Calculated properties

[rev-vdW-DF2] anticotunnite rubidium sulphide (remark: with a line 100% as strong at 172 cm⁻¹): wavenumber of the most intense Raman band = 58.6 cm⁻¹